* amorphous form of InGaZnO4, O atom (bonded to 1 In, 1 Ga and 1 Zn; 2.93 Å from the defect) at an O vacancy (charge 0; the missing O was bonded to 3 In and 1 Zn; nearest metals In at 1.3 Å, In at 2.1 Å, Zn at 2.2 Å, In at 2.9 Å and Ga at 3.0 Å): LAK on r2SCAN geometries (remark: such values missed their lab check; a learned potential made the glass) quadrupole coupling C_Q of ¹⁷O 4.55 MHz
* a-InZnO (In:Zn = 1:3), O atom (bonded to 2 In and 2 Zn; 3.95 Å from the defect) at an O vacancy (charge +2; the missing O was bonded to 1 In and 3 Zn; nearest metals Zn at 2.0 Å, Zn at 2.3 Å, In at 2.6 Å, Zn at 2.7 Å and Zn at 3.3 Å): HSE06 on r2SCAN geometries (remark: such values missed their lab check; a learned potential made the glass; the sign means little, as η is near 1) quadrupole coupling C_Q of ¹⁷O -2.68 MHz
* amorphous InGaZnO_x (In/Ga/Zn molar ratio 3/2/1), O atom (bonded to 2 In and 1 Ga; to 3 In and 1 Ga without the defect; 2.27 Å from the defect) at an O vacancy (charge +2; the missing O was bonded to 2 In and 2 Ga; nearest metals In at 2.2 Å, Ga at 2.2 Å, Ga at 2.3 Å, In at 2.4 Å and In at 3.0 Å): LAK on r2SCAN geometries (remark: such values missed their lab check; a learned potential made the glass; includes a lasting rearrangement of the glass) quadrupole coupling C_Q of ¹⁷O 3.58 MHz
* amorphous In-Ga oxide (In:Ga = 1:5), O atom (bonded to 1 In and 2 Ga at 1.84 to 2.07 Å) (the higher in coupling of 2 such), defect-free, quenched sample 1: HSE06 on r2SCAN geometries (remark: such values missed their lab check; a learned potential made the glass) quadrupole coupling C_Q of ¹⁷O 5.65 MHz
* amorphous InGaZnO_x (In/Ga/Zn molar ratio 1/1/2), O atom (bonded to 2 In, 1 Ga and 1 Zn; to 2 In and 1 Ga without the defect; 3.56 Å from the defect) at an O vacancy (charge 0; the missing O was bonded to 1 In, 1 Ga and 2 Zn; nearest metals Zn at 1.6 Å, Zn at 1.7 Å, In at 2.1 Å, Ga at 2.9 Å and Ga at 3.7 Å): LAK on r2SCAN geometries (remark: such values missed their lab check; a learned potential made the glass; includes a lasting rearrangement of the glass) quadrupole coupling C_Q of ¹⁷O 3.74 MHz
* amorphous InGaZnO_x (In/Ga/Zn molar ratio 2/1/3), O atom (bonded to 2 Ga and 1 Zn; to 1 In, 2 Ga and 1 Zn without the defect; 2.54 Å from the defect) at interstitial H (charge -1; as a hydroxyl; nearest metals Zn at 2.5 Å, Zn at 2.5 Å, Zn at 2.6 Å, In at 2.7 Å and In at 2.7 Å): r2SCAN meta-GGA (remark: such values missed their lab check; a learned potential made the glass; metals trap two of the electrons, and in HSE06 such forms are almost never as stable as charge +1; includes a lasting rearrangement of the glass) quadrupole coupling C_Q of ¹⁷O 4.22 MHz, field-gradient asymmetry η 0.34
* amorphous InGaZnO_x (In/Ga/Zn molar ratio 1/1/4), O atom (bonded to 1 In, 1 Ga and 2 Zn at 1.84 to 2.41 Å), pristine, quenched model 3: HSE06 on r2SCAN geometries (remark: such values missed their lab check; a learned potential made the glass) quadrupole coupling C_Q of ¹⁷O 1.61 MHz
* amorphous InGaZnO_x (In/Ga/Zn molar ratio 10/1/1), O atom (bonded to 2 In and 1 Zn; 3.02 Å from the defect) at an O vacancy holding two H (charge 0; as two H on metals; the missing O was bonded to 3 In; nearest metals In at 1.7 Å, In at 2.3 Å, In at 2.3 Å, In at 3.1 Å and In at 3.6 Å): LAK on r2SCAN geometries (remark: such values missed their lab check; a learned potential made the glass) quadrupole coupling C_Q of ¹⁷O 4.13 MHz